InGaZnO4 (amorphous, quench rate = 270 K/ps), Zn atom (bonded to 4 O; 3.62 Å from the defect) at an O vacancy (charge +2; the missing O was bonded to 2 In and 1 Zn; nearest metals Zn at 2.0 Å, In at 2.0 Å, In at 2.6 Å, Ga at 3.1 Å and Ga at 3.2 Å)
functional: LAK on r2SCAN geometries
remark: such values missed their lab check; a learned potential made the glass
⁶⁷Zn NQCC (C_Q): 26.8 MHz

amorphous indium gallium zinc oxide with an atomic ratio of In:Ga:Zn = 1:1:2, Zn atom (bonded to 4 O; 2.91 Å from the defect) at interstitial H (charge -1; as a hydroxyl; nearest metals Zn at 2.3 Å, Zn at 2.5 Å, Zn at 2.6 Å, In at 2.9 Å and Zn at 2.9 Å)
functional: DFT-r2SCAN
remark: such values missed their lab check; a learned potential made the glass; it may ionize in a larger cell; metals trap two of the electrons, and in HSE06 such forms are almost never as stable as charge +1; includes a lasting rearrangement of the glass
⁶⁷Zn NQCC (C_Q): 18.8 MHz
EFG asymmetry parameter η: 0.89